crystal & symmetry & case & theory & remark & ω_max(Γ) [cm-1] \\
\hline
AuZn₅ & P-62m, hexagonal & - & BEEF-vdW & without LO-TO splitting & 170 \\
GaAlP2 & R-3m & +3% biaxial strain in the (0001) plane & DFT (r2SCAN) & without LO-TO splitting & 456 \\
Mn₂P & I4/mcm, tetragonal & - & DFT-PBEsol & without LO-TO splitting & 512 \\
AcScSeO₆ & P312, trigonal & on the lattice of AcScTeO6 & r²SCAN+D3(BJ) & without LO-TO splitting & 654 \\
SrMgCu₂Si₂ & P-3m1, trigonal & - & DFT-PBEsol & without LO-TO splitting & 310 \\
Hf₂Ti₂O & P4/mmm, tetragonal & - & HSEsol & without LO-TO splitting & 499 \\
Ag₂B & P6₃/mmc, hexagonal & - & SevenNet-0 (machine-learned potential) & without LO-TO splitting & 398 \\
Li₂MgH₄ & I4/mmm, tetragonal & - & hybrid DFT (HSE06) & without LO-TO splitting & 1682 \\
VP₂ & C2/m, monoclinic & -1.6% uniaxial strain along [001] & PET-MAD-S 1.6 (machine-learned potential) & without LO-TO splitting & 433 \\
Hg4Se3Te & Cm & - & Stillinger-Weber (force field) & without LO-TO splitting & 211 \\
Hg₄SeSPo₂ & I-4, tetragonal & - & optB88-vdW & without LO-TO splitting & 216 \\
Y2HfC3 & I4/mmm & - & MACE-MPA-0 (machine-learned potential) & without LO-TO splitting & 549 \\
InAlAsSb & Pmmn & - & DFT-PBEsol & without LO-TO splitting & 229 \\
Pd₃Ga & Pm-3m, cubic & - & DFT (LDA) & without LO-TO splitting & 236 \\
NbBS & R-3m & - & r²SCAN+D3(BJ) & without LO-TO splitting & 710 \\
Na₃InI₂Cl₄ & P-1, triclinic & +1% biaxial strain in the (001) plane & PET-OMAD-S+D3(BJ) (machine-learned potential) & without LO-TO splitting & 245 \\
GeSiC₂ & P-4m2, tetragonal & +2.4% biaxial strain in the (001) plane & DFT-PBEsol & without LO-TO splitting & 741 \\
RuO₄ & C2/c, monoclinic & at 6 GPa & BEEF-vdW & without LO-TO splitting & 957 \\
SrCaAgAs & F-43m, cubic & - & DFT-PBEsol & without LO-TO splitting & 158 \\
Cs₃AuBr₂ & I4/mmm, tetragonal & on the lattice of Cs3AuI2 & N12 & without LO-TO splitting & 61 \\
Hg2BrI & P42cm & - & HSE06+D3(BJ) & without LO-TO splitting & 151 \\
Mg₂Cd₃Te₅ & I-4m2, tetragonal & +0.8% uniaxial strain along [100] & DFT (r2SCAN) & without LO-TO splitting & 276 \\
RbLiZrF₆ & P312, trigonal & - & PET-MAD-S 1.6 (machine-learned potential) & without LO-TO splitting & 569 \\
thortveitite-type Sc₂Ge₂O₇ & - & +3% biaxial strain in the (100) plane, other dimensions held & DFT-PBEsol & without LO-TO splitting & 939 \\